| Formula | Symmetry | Case | Method | Remark | Conduction band minimum below the vacuum level [eV] |
|---|---|---|---|---|---|
| ScSb5Se3Te6 | Cm | sheet, 2 layers | rVV10 | doubtful | 4.89 |